Calculated properties

layered hexagonal MgMoN<sub>2</sub>; HSE06; computed largest gap near E<sub>F</sub> 1.224 eV; computed electronic gap between occupied and empty levels 1.224 eV
Ga<sub>4</sub>As<sub>3</sub>Bi [P-43m]; r2SCAN+SOC; computed electronic gap between occupied and empty levels 0.000 eV
BaPbO3 [Imma], neutral Pb-on-Ba antisite, 30-atom cell; B1WC; computed largest gap near E<sub>F</sub> 1.001 eV; computed electronic gap between occupied and empty levels 1.001 eV
K<sub>2</sub>NiCl<sub>4</sub>(100) slab [I4/mmm], 11.8 Å thick; PBEsol+DMFT; maximum long-time d-shell magnetic moment in the paramagnetic phase 1.893 Bohr magnetons; highest instantaneous on-site magnetic moment of the d electrons 1.921 Bohr magnetons
AlGaTeSe<sub>4</sub> [I-4]; r²SCAN; heat of formation -0.62 eV/atom
Cs<sub>2</sub>SnCl<sub>2</sub>At<sub>2</sub> [I4/mmm], substitutional bromine impurity at the chlorine site (Br<sub>Cl</sub>), substitution level 1/10; LDA; substitution energy E<sub>sub</sub> 0.23 eV
BaPtTe [P63/mmc], (11-20) surface, 6.9 Å film; r²SCAN; surface formation energy 0.58 J m-2
Ba2GeNAs [P21/m], (010) surface, 8.4 Å film; optPBE-vdW; conduction band minimum below the vacuum level 2.71 eV
Pd<sub>3</sub>Ge(010) slab [Pnma], 11.6 Å thick; PBEsol; workfunction 4.68 eV
Tl<sub>2</sub>LiMnH<sub>6</sub> [P-3m1]; PBEsol; elastic stiffness constant C<sub>13</sub> 11.29 GPa; elastic stiffness constant C<sub>33</sub> 66.61 GPa; elastic stiffness constant C<sub>44</sub> 6.26 GPa; maximum spin magnetic moment on a single atom 1.668 Bohr magnetons; Hill-averaged Poisson ratio 0.304; speed of sound (longitudinal, polycrystalline) 2.225 km/s
MgNb<sub>2</sub>Ir<sub>3</sub> [P4/mmm]; mBEEF; near-Fermi-level density of states (DOS, window half-width ≈ 0.2 eV) 0.765 states/eV per atom
InGaSe3 [Cmc21], sheet, 1 layer; r2SCAN+rVV10; CBM effective mass 0.27 m0